First-principles data

Q: What does r²SCAN+U give for CaNi7O12 (Im-3)?
A: The free-carrier plasma frequency is 2.75 eV, the square root of the mean-square Fermi velocity is 4.21 ×10⁵ m/s, the ρλ is 28.1 ×10⁻¹⁶ Ω m² and the transport spin polarization is 100 %.